## Bi2Sb2SeTe5 (C2/m), neutral Sb vacancy, 40-atom cell, from the pure elements
MACE-MPA-0+D3(BJ) (machine-learned potential) results
defect formation energy: 1.13 eV